CaAuZn3 (space group #107)
functional: r2SCAN
resistivity times mean free path, ρλ (along c): 13.95 10⁻¹⁶ Ω m²

Sc2ZrAlN (space group P4/mmm)
functional: r2SCAN
resistivity times mean free path, ρλ (along c): 12.81 10⁻¹⁶ Ω m²

Au2B (space group P63/mmc), on the lattice of Pt2B
functional: PBEsol
resistivity times mean free path, ρλ (along c): 7.683 10⁻¹⁶ Ω m²

NbMo2 (space group P4/nmm)
functional: r2SCAN
resistivity times mean free path, ρλ (along c): 10.84 10⁻¹⁶ Ω m²

YAg3P (space group #99), constrained to the YPt3P lattice
functional: r2SCAN
resistivity times mean free path, ρλ (along c): 19.05 10⁻¹⁶ Ω m²

Ca2MgGa3 (space group R-3m)
functional: r2SCAN
resistivity times mean free path, ρλ (along c): 16.40 10⁻¹⁶ Ω m²

BaAuIn2Ge (space group #107), constrained to the BaAuAl2Ge lattice
functional: r2SCAN
resistivity times mean free path, ρλ (along c): 52.73 10⁻¹⁶ Ω m²

Sc2MgZn (space group #123)
functional: r2SCAN
resistivity times mean free path, ρλ (along c): 16.10 10⁻¹⁶ Ω m²

niobium(II) oxide (space group #221), uniaxial strain ∥ [111]: -0.5%
functional: PBEsol
resistivity times mean free path, ρλ (along c): 10.18 10⁻¹⁶ Ω m²
energy relative to the unstrained cell: 0.281 meV/atom
uniaxial stress, positive in tension: -1.537 GPa

LaIn2Ge2 (space group #164)
functional: r2SCAN
resistivity times mean free path, ρλ (along c): 95.97 10⁻¹⁶ Ω m²

CaScP (space group #129)
functional: r2SCAN
resistivity times mean free path, ρλ (along c): 46.38 10⁻¹⁶ Ω m²

CaMoB4 (space group #191)
functional: r2SCAN+rVV10
resistivity times mean free path, ρλ (along c): 41.04 10⁻¹⁶ Ω m²

TiPtAu (space group #129)
functional: r2SCAN
resistivity times mean free path, ρλ (along c): 25.23 10⁻¹⁶ Ω m²

tin monotelluride (space group #131), constrained to the PtTe lattice
functional: r2SCAN
resistivity times mean free path, ρλ (along c): 12.10 10⁻¹⁶ Ω m²

SrPtAl3 (space group #107)
functional: r2SCAN
resistivity times mean free path, ρλ (along c): 15.85 10⁻¹⁶ Ω m²

CaMgSi2Al (space group #119), constrained to the CaMgGa2Al lattice
functional: r2SCAN
resistivity times mean free path, ρλ (along c): 8.884 10⁻¹⁶ Ω m²

MoPt2 (space group #139)
functional: GAM
resistivity times mean free path, ρλ (along c): 28.41 10⁻¹⁶ Ω m²

Zr3MoRh2 (space group P4/mmm)
functional: r2SCAN
resistivity times mean free path, ρλ (along c): 17.99 10⁻¹⁶ Ω m²

Li2Cu (space group P4/mmm)
functional: PBEsol
resistivity times mean free path, ρλ (along c): 13.20 10⁻¹⁶ Ω m²

BaIr2Si2 (space group #139)
functional: PBEsol
resistivity times mean free path, ρλ (along c): 18.61 10⁻¹⁶ Ω m²

ZrInAl2 (space group #123)
functional: r2SCAN
resistivity times mean free path, ρλ (along c): 9.956 10⁻¹⁶ Ω m²

LaAgCuGa3 (space group #187)
functional: r2SCAN
resistivity times mean free path, ρλ (along c): 15.74 10⁻¹⁶ Ω m²

BaAlAgGe2 (space group I-4m2)
functional: PBEsol
resistivity times mean free path, ρλ (along c): 32.55 10⁻¹⁶ Ω m²

Cu5Al (space group #189)
functional: r2SCAN
resistivity times mean free path, ρλ (along c): 6.924 10⁻¹⁶ Ω m²